Calculated properties

| compound | system | method | remark | transition level above valence band of amorphous Si3N4 (+2/+1) [eV] |
|---|---|---|---|---|
| N dangling bond (backed by two Si) with added H near the interface of SiO2 on Si3N4 | 6.6 Å into the amorphous Si3N4 from interface 2 | TASK | one site in one model; one charge is only metastable; a lower structure may be missing; the same calculation in HSE06 missed its lab check | -1.06 |